Simulation summary

Q: What does r2SCAN on r2SCAN+rVV10 geometries give for a surface Ni atom (bonded to 4 Si, and to S of the adsorbate; 0.2 Å above the adsorbate-free surface's top heavy atom) beside reacted SF6 (split into F3S (on Ni) and 3 × F (on Si)) on bare NiSi(010), in the setting Pnma, whose b is the shortest axis (coverage 0.89 per nm²) (remark: the thin slab distorts; the surface is metastable, as it has a lower form; other products may be lower)?
A: The atoms-in-molecules (AIM) charge on Ni in the ground state is -0.30 e and the net Bader charge of the core-ionized nickel atom, core-hole charge included is -0.02 e.

Task: estimate the r2SCAN on r2SCAN+rVV10 geometries result for a surface Ni atom (bonded to H, 6 Al and 4 Ni; 0.2 Å below the adsorbate-free surface's top heavy atom; one of 2 alike) beside reacted SiH(NMe2)3 (split into C6H18N3Si (on Al and Ni) and H (on Ni)) on bare (110) face of NiAl (θ = 1.08 nm⁻²) (remark: other products may be lower).
Answer: atoms-in-molecules (AIM) charge on Ni in the ground state -1.40 e and net Bader charge of the core-ionized nickel atom, core-hole charge included -0.62 e